DFT results

According to r2SCAN+rVV10, the Mg_2 cluster on α-Al₂O₃(0001) hydroxylated with 15.3 bridging OH per nm² (non-reacted adsorption configuration) (remark: this method missed its lab check; the flat form isn't level) has a heaped or upright minus flat-lying energy difference of -0.02 eV.